NbSe in Pmc21 | r2SCAN+rVV10 | E_form -0.9 eV/atom
TmPtScO5 in P3m1 | r2SCAN | E_form -2.5 eV/atom
FeTaO4 in P2/c | r2SCAN+U+rVV10 | E_form -2.5 eV/atom
CuO in Pbam | r2SCAN+U | E_form -0.8 eV/atom; vs measured: CuO (tenorite, C2/c): formation enthalpy -157.3 kJ/mol, or -0.8152 eV/atom (298 K)
CuFeO2 in Pnma | HSE06 | E_form -1.2 eV/atom; vs measured: CuFeO2 (hexagonal): formation enthalpy -1.329 eV/atom (298 K)
PdAu2 in Immm | r2SCAN | E_form -0.1 eV/atom
Zr7B3 in R-3m | r2SCAN | E_form -0.5 eV/atom
YBiSe3 in P21/m, spin polarisation off | r2SCAN+rVV10 | E_form -1.3 eV/atom
AlSbSiO6 in P42nm | r2SCAN | E_form -2.5 eV/atom
LaLuTe3 in Cmcm | r2SCAN+rVV10 | E_form -1.7 eV/atom
CuGaO3 in C2/m | r2SCAN | E_form -1.3 eV/atom
Bi2ZnTiO6 in C2/m | r2SCAN+D4 | E_form -1.8 eV/atom
CuZr2N3 in Pnma, spin polarisation off | r2SCAN | E_form -1.3 eV/atom
YNb3C3 in P1 | r2SCAN | E_form -0.6 eV/atom
Co3B7O13Br in Cc | r2SCAN | E_form -2.2 eV/atom
Sc3MoN5 in P-1, spin polarisation off | r2SCAN | E_form -1.5 eV/atom
LiGaI4 in P21/c | r2SCAN+rVV10 | E_form -0.8 eV/atom
MnPtSb in F-43m | r2SCAN | E_form -0.6 eV/atom
FeGa2Al in P42nm | r2SCAN | E_form -0.1 eV/atom
La2YFe4Rh2Si6 in I4/mmm | r2SCAN | E_form -0.7 eV/atom
Bi2GeTe4 in R-3m | r2SCAN+D4 | E_form -0.2 eV/atom; vs measured: formation enthalpy -114 kJ/mol
Hf3Fe2CuSn3 in P-62m | PBEsol | E_form -0.3 eV/atom
Mo3Mn6InSi2 in Immm | r2SCAN | E_form 0.0 eV/atom
Y3NiO6 in P-1 | r2SCAN+U | E_form -3.2 eV/atom
rhombohedral Al4C3 | r2SCAN+rVV10 | E_form -0.2 eV/atom; vs measured: formation enthalpy -209 kJ/mol (298 K)
ScTiPt2 in Cmcm | r2SCAN | E_form -1.2 eV/atom
Ba2Sr2BeO5 in Pmc21 | r2SCAN+rVV10 | E_form -3.0 eV/atom
Pt3P7 in Pca21 | r2SCAN+rVV10 | E_form -0.7 eV/atom
MgAl2O4 in C2221 | r2SCAN | E_form -3.1 eV/atom; vs measured: MgAl2O4 (spinel, Fd-3m): formation enthalpy -2299.3 kJ/mol (298 K)
Ni3In2Bi5 in P21/m | r2SCAN+rVV10 | E_form 0.0 eV/atom
CoTe in P63/mmc | r2SCAN | E_form 0.0 eV/atom; vs measured: formation enthalpy -39 kJ/mol (298 K)
delta-WN in P-6m2 | r2SCAN | E_form -0.2 eV/atom; vs measured: formation enthalpy -24.5 kJ/mol (δ, WC-type, 298 K)